Calculated properties

We ran DFT (r2SCAN) on θ-CuAl2 (101)[010] STGB containing Sn substituted for Al (1.08 solute atoms per nm²) (remark: a lower structure of the clean boundary exists) and found that its shortest tin-copper distance is 2.56 Å, its shortest tin-aluminum distance is 2.97 Å and its grain boundary expansion relative to the clean boundary, measured along the boundary normal is 0.06 Å.